When B_Ge× in Sc₃Ir₃BGe₂ (P31m) (27-atom cell) is calculated with DFT-r2SCAN, the average outward movement of the atoms coordinating the defect site is -0.113 Å and the displacement d_max of the most displaced host atom is 0.136 Å. We ran DFT-PBEsol on V_Ni× (site 2 of 2) in ScNi₂AsO₆ (R3) (40-atom cell) and found that its average outward movement of the atoms coordinating the defect site is 0.114 Å and its displacement d_max of the most displaced host atom is 0.162 Å. When V_Ti× in Ba₃Ti₂SnO₉ (Cmm2) (30-atom cell) is calculated with DFT-r2SCAN, the average outward movement of the atoms coordinating the defect site is 0.187 Å and the displacement d_max of the most displaced host atom is 0.310 Å. When V_La× in La₃CrAlS₇ (P6₃) (24-atom cell) is calculated with DFT-r2SCAN, the average outward movement of the atoms coordinating the defect site is 0.030 Å and the displacement d_max of the most displaced host atom is 0.205 Å. When V_In× (6-fold site) in AuAg₄In₇ (Amm2) (24-atom cell) is calculated with DFT-r2SCAN, the average outward movement of the atoms coordinating the defect site is -0.006 Å and the displacement d_max of the most displaced host atom is 0.213 Å. When V_Rh× in Rh₂CuAl₈ (C2/m) (33-atom cell) is calculated with DFT-r2SCAN, the average outward movement of the atoms coordinating the defect site is 0.092 Å and the displacement d_max of the most displaced host atom is 0.410 Å. When Ge_Tl× in Tl₂MnGeCl₆ (R-3) (30-atom cell) is calculated with DFT-r2SCAN (remark: not the ground state), the average outward movement of the atoms coordinating the defect site is -0.118 Å and the displacement d_max of the most displaced host atom is 0.911 Å. When a neutral Sn vacancy (site 4 of 5) in Au4AgCu2Sn5 (P3m1) (36-atom cell) is calculated with DFT-r2SCAN, the average outward movement of the atoms coordinating the defect site is -0.042 Å and the displacement d_max of the most displaced host atom is 0.119 Å. We ran DFT-r2SCAN on As_Al× (next to 1 As and 3 P) in GaAl₆P₄As₃ (Imm2) (28-atom cell) and found that its average outward movement of the atoms coordinating the defect site is 0.135 Å and its displacement d_max of the most displaced host atom is 0.143 Å. We ran DFT-HSE06 on Se_Pb× (site 4 of 4) in Pb₇S₄Se₃ (C2/m) (42-atom cell) and found that its average outward movement of the atoms coordinating the defect site is 0.058 Å and its displacement d_max of the most displaced host atom is 0.425 Å. When Ge_Sn× (next to 3 Ge and 1 Sn) in SnGe (Cm) (36-atom cell) is calculated with DFT-r2SCAN, the average outward movement of the atoms coordinating the defect site is -0.131 Å and the displacement d_max of the most displaced host atom is 0.137 Å. When Mo_Ni× in MoNi₃ (P6₃/mmc) (24-atom cell) is calculated with DFT-r2SCAN, the average outward movement of the atoms coordinating the defect site is 0.038 Å and the displacement d_max of the most displaced host atom is 0.082 Å. We ran DFT-r2SCAN on In_Ti× in CuTi₄InSe₈ (I-4m2) (28-atom cell) and found that its average outward movement of the atoms coordinating the defect site is 0.118 Å and its displacement d_max of the most displaced host atom is 0.219 Å. We ran DFT-r2SCAN on a neutral Pd vacancy (10-fold site) in Pd6Sn2P (P31m) (27-atom cell) and found that its average outward movement of the atoms coordinating the defect site is -0.002 Å and its displacement d_max of the most displaced host atom is 0.153 Å. We ran DFT-r2SCAN on As_Co× in LaCoAs₂ (P4/nmm) (32-atom cell) and found that its average outward movement of the atoms coordinating the defect site is 0.336 Å and its displacement d_max of the most displaced host atom is 0.363 Å. We ran DFT-r2SCAN on V_Ta× (14-fold site) in Ta₃W₄ (I4/mmm) (35-atom cell) and found that its average outward movement of the atoms coordinating the defect site is -0.025 Å and its displacement d_max of the most displaced host atom is 0.091 Å. When a neutral Li vacancy (site 2 of 2) in Li2MgGeTe4 (I-4) (32-atom cell) is calculated with DFT-r2SCAN, the average outward movement of the atoms coordinating the defect site is -0.118 Å and the displacement d_max of the most displaced host atom is 0.157 Å. We ran DFT-r2SCAN on V_As× (8-fold site) in NaBe₄As₃ (R-3m) (32-atom cell) and found that its average outward movement of the atoms coordinating the defect site is -0.447 Å and its displacement d_max of the most displaced host atom is 1.819 Å. When V_Ti× (site 1 of 2) in Ti₆NbMoC₄ (R3m) (24-atom cell) is calculated with DFT-r2SCAN, the average outward movement of the atoms coordinating the defect site is 0.044 Å and the displacement d_max of the most displaced host atom is 0.096 Å. We ran DFT-r2SCAN on V_Ba× in Ba₃Ir₄In₄ (I-42m) (33-atom cell) and found that its average outward movement of the atoms coordinating the defect site is -0.181 Å and its displacement d_max of the most displaced host atom is 0.403 Å. When V_Zr× in ZrAuCu₄ (F-43m) (24-atom cell) is calculated with DFT-r2SCAN, the average outward movement of the atoms coordinating the defect site is -0.011 Å and the displacement d_max of the most displaced host atom is 0.031 Å. When Zn_La× in LaZnPS (R-3m) (32-atom cell) is calculated with DFT-r2SCAN, the average outward movement of the atoms coordinating the defect site is -0.068 Å and the displacement d_max of the most displaced host atom is 0.336 Å. We ran DFT-r2SCAN on V_P× (next to 4 S) in LaTl₂P₂S₇ (C2/m) (24-atom cell) and found that its average outward movement of the atoms coordinating the defect site is -0.397 Å and its displacement d_max of the most displaced host atom is 1.700 Å. We ran DFT-r2SCAN on V_Sr× in SrB₂PbO₆ (R-3) (40-atom cell) and found that its average outward movement of the atoms coordinating the defect site is 0.051 Å and its displacement d_max of the most displaced host atom is 0.062 Å.